DFT results

Task: estimate the DFT-r2SCAN result for AuSb2O6 (space group P21/c).
Answer: number of electrons in occupied 2p states per O atom 5.0 and oxygen 2p band centre (filled states only, Fermi level at zero) -4.41 eV

Task: estimate the DFT-r2SCAN result for BaMgPdSn2 (space group P4/nmm).
Answer: shear elastic modulus 30.3 GPa, Young's modulus E 77.1 GPa, Poisson's ratio ν 0.27, density 6.29 g cm⁻³, bulk modulus B 56.0 GPa and A<sub>U</sub> 0.28

Q: What does r²SCAN+rVV10 give for CaPdBi2 (space group P4/nmm)?
A: The first-neighbor distance r(Pd–Bi) is 2.78 Å, the first-neighbor distance r(Ca–Pd) is 3.23 Å and the shortest Bi–Bi bond length is 3.28 Å.

Task: estimate the DFT-HSE06 result for LuNpPO (space group Pmc21).
Answer: calculated band gap 0.00 eV